Simulation summary

Task: estimate the r2SCAN molecular dynamics result for one impact of a neutral 50 eV Ne atom on clean monoclinic HfO$_{2}$($\bar{1}$11) surface (incidence along the surface normal, lateral distance 0.80 Å to the O atom 1.2 Å below the top and 1.59 Å to the Hf atom 1.2 Å below the top, slab temperature 0 K) (remark: not checked against measurements; one trajectory, not a mean).
Answer: relaxed depth d of the Ne that remains, measured down from the host's highest atom 2.4 Å, distance from the Ne that stays to the nearest O atom (after relaxing) 2.35 Å, number of ruptured slab bonds left unhealed between the remaining atoms after relaxation 4 and N$_{new}$, new bonds in the slab between remaining atoms after relaxing 3